SiH2 on hydroxylated α-Al2O3(0001) with 15.3 bridging OH per nm², associative (non-dissociative) adsorption at 0.73 nm⁻²
functional: r2SCAN+rVV10
shortest bond length between an Si atom of the adsorbate and an O atom of the surface: 1.87 Å
largest change in Si–H bond distance upon adsorption: 0.005 Å

ruthenium cluster (n = 4) on a bare monoclinic-phase HfO2(-111) substrate, lowest-energy isomer identified, without surface reaction
functional: r2SCAN+rVV10
remark: this method missed its lab check
E_form per atom (vs. bulk metal): 2.66 eV
cluster binding energy per atom with respect to atoms in vacuum (> 0 if bound): 4.01 eV
binding energy relative to separate adsorbed clusters of 2 and 2 atoms (positive if bound): 2.44 eV

subsurface interstitial H under the Ru(10-10) surface, 1.4 H atoms/nm², most stable site 2.15 to 4.3 Å deep
functional: RPBE on rescaled rev-vdW-DF2 geometries
remark: the same calculation in rev-vdW-DF2 missed its lab check on pure metals
E_abs = E(host + H) − E(host) − ½ E(H2, gas): 0.47 eV
energy relative to the adsorbed state H*: 0.90 eV

hydroxylated α-cristobalite SiO2(101) with 4.9 single silanols per nm², reaction O-Zr(NMe2)3* + NH3 → O-Zr(NH2)(NMe2)2* + HNMe2 (co-reactant's ligand exchange; following O-H* + Zr(NMe2)4 → O-Zr(NMe2)3* + HNMe2; the grafted Zr is bonded to one O and one OH of the surface), cell cross-section 1.63 nm² parallel to the surface
functional: RPBE//r2SCAN+rVV10
remark: not checked against measurements
adsorption energy of the reactant before it reacts (negative values mean binding): -0.02 eV
reaction energy for the lowest-energy site found, between separated reactants and separated products: -0.36 eV

fragmentation of gaseous MgCl(OH)⁺ to Mg(OH)⁺ and a neutral Cl atom
functional: ωB97M-V//ωB97X-D3(BJ)
remark: not checked against measurements
D(0 K): 1.49 eV

Mo(110) with a terrace I density of 0.9 per nm², etch step *MoI2 + *I → MoI3(g) (the Mo is an adatom, and takes I from the terrace), simulation cell with a 1.12 nm² cross-section parallel to the surface
functional: RPBE//r2SCAN+rVV10
remark: not checked against measurements
reaction energy excluding product desorption: 0.36 eV

IGZO (InGaZnO4) (space group P2/m), substitutional Ir on the Ga site (Ir_Ga), Ga and Zn ordered in rows, charge +3, spin 1/2, about Cs symmetry, nucleus: O with 1 Ir at 1.92 Å and 3 In at 2.30 to 2.33 Å, 1.92 Å from the atom with the most spin
functional: PBEsol on HSE06 geometries
¹⁷O hyperfine coupling (Axx + Ayy + Azz)/3: -3.89 MHz
¹⁷O axial hyperfine parameter b with A∥ = a + 2b: -15.0 MHz
¹⁷O quadrupole coupling constant: -4.90 MHz
site spin magnetisation (Voronoi-cell integration): 0.095 electrons

amorphous HfO2 on an amorphous SiO2 substrate, O atom (bonded to 3 Hf at 1.92 to 2.13 Å; 3.9 Å from the defect's centre; 3.2 Å into the amorphous HfO2 from the interface) at an O vacancy (charge +2; 5.5 Å into the amorphous HfO2 from the interface) in a stack
functional: r2SCAN ΔSCF on HSE06 geometries
remark: atoms' shifts narrowly missed their lab check; one small model of the interface
ΔBE(O 1s) vs. the interior mean of defect-free amorphous HfO2: 0.32 eV

bare Si(100) p(2×2) surface with tilted dimers, surface Si atom (bonded to 3 Si, and to P of the adsorbate; 0.5 Å below the adsorbate-free surface's top heavy atom) beside intact adsorbed PH3, surface coverage 0.85 nm⁻²
functional: HSE06 ΔSCF on r2SCAN+rVV10 geometries
remark: its lab check passed, but had no case like this
Si 2p3/2 BE (vs. E_vac of the adsorbate-free surface, one-point calibration to experiment): 104.90 eV
silicon 2p3/2 core-electron binding energy shift (ΔCEBE) from the same level in the substrate: 0.60 eV

La/Al co-doped SrTiO3 perovskite (1 La replacing Sr and 1 Al replacing Ti per 4 f.u.), lowest-energy arrangement considered, 0% biaxial epitaxial strain, (001) film, SG P1
functional: DD-PBE0 on r2SCAN+rVV10 geometries
remark: not checked against measurements; for one orientation of the dopants
calculated band gap Eg: 3.56 eV

gaseous ScCl2(SMe)
functional: PBE0-D3(BJ)
shortest Sc-Cl bond in the coordination sphere of the central atom: 2.280 Å
r_max(Sc–Cl), central atom to ligand: 2.291 Å
coordination bond length Sc-S, central atom to ligand: 2.347 Å
IAO charge on the central Sc: 1.26 e
Bader partial charge on the Sc centre: 1.95 e

β-Si3N4(0001) with surface group densities of 6.0 nm⁻² for NH2 and 6.0 nm⁻² for NH, etch step (*N)2SiF2 + HF(g) + iPrOH(g) → (*N)SiF3 + *NH + CH3(CH(CH3)(OH))(g) (HF breaking the Si-N back bond, with iPrOH as the proton's relay; once the site has reacted with 1 HF; the site also has a dative bond to *NH2), computational cell spanning 1.50 nm² in the surface plane
functional: RPBE//r2SCAN+rVV10
remark: not checked against measurements; a lower adsorbed state, with the proton already passed, may exist
total adsorption energy of the two co-adsorbed reactants (negative for exothermic adsorption): -0.63 eV